DFT results

| formula | case | theory | d(C_ads–Mo_surf), shortest [Å] | d(H_ads–Mo_surf), shortest [Å] | r$_{max}$(C–H), adsorbate-internal bonds [Å] |
|---|---|---|---|---|---|
| CH$_{3}$ adsorbed on Mo(321) with an I precoverage of 6.3 nm⁻² | 1.11 nm² cell | rev-vdW-DF2 | 2.30 | 2.14 | 1.13 |